Simulation summary

cubic Laves phase UAl₂ (under uniaxial strain of +2.4% in the [001] direction) was studied in PET-OMat-S (machine-learned potential), where its atomic volume equals 20 Å³ per atom.

C₄H₁₂Br₄FeAs [F-43m] was studied in r²SCAN+D3(BJ), where its atomic volume equals 15 Å³ per atom.

Hf₅W₂ [R-3m] was studied in PET-MAD-S 1.6 (machine-learned potential), where its atomic volume equals 20 Å³ per atom.

Mo₁₀CuNiAl₄ [I-42m] was studied in SevenNet-0 (machine-learned potential), where its atomic volume equals 15 Å³ per atom.

NbPt₂S₄Se₂ [C2/m] was studied in rev-vdW-DF2, where its atomic volume equals 20 Å³ per atom.

Within r²SCAN+D3(BJ), Mg4S2I3Br [Cm] is found to have an atomic volume of 26 Å³ per atom.

Within DFT-LDA, C₄H₄Cl₂HgN₂ [C2/c] is found to have an atomic volume of 12 Å³ per atom.

Mn₃CoRuGe₃ [P6₃22] was studied in DFT (PBEsol), where its atomic volume equals 13 Å³ per atom.